Calculated properties

Nb2VMo [Fm-3m, #225], neutral antisite Nb on the Mo sublattice (Nb_Mo), 32-atom cell
functional: DFT (r2SCAN)
density of states N(E) averaged over approximately EF ± 0.4 eV: 1.239 states/eV per atom

MoTaS2Se2 [P-6m2, #187], neutral interstitial Ta (Ta_i), 24-atom cell
functional: r2SCAN+D3(BJ)
density of states N(E) averaged over approximately EF ± 0.4 eV: 0.276 states/eV per atom

A15 V3Sb, Bi atom occupying a Sb lattice site (Bi_Sb), 1 in 8
functional: optB88-vdW
density of states N(E) averaged over approximately EF ± 0.4 eV: 0.874 states/eV per atom

Si6C5Ge [P-4m2, #115], neutral antisite C on the Si sublattice (C_Si) (site 1 of 3), 48-atom cell
functional: rSCAN
remark: doubtful: the cells may differ in a second way, such as a distortion that only some of them made, so their differences needn't come from the stated change
density of states N(E) averaged over approximately EF ± 0.4 eV: 0.085 states/eV per atom